Calculated properties

Hf3ZrS2Se4Te2, ultrathin sheet by DFT-PBEsol -> E_mix (reference: Hf2SSe2Te and Zr2SSe2Te sheets of the same type) -0.434 meV atom⁻¹